Simulation summary

compound, space group, theory, resistivity–mean free path product along the worst axis [×10⁻¹⁶ Ω m²]
SrPdZnSi2, I-4m2, DFT-r2SCAN, 16.1
AuBi, P6_3/mmc, r²SCAN+rVV10, 10.1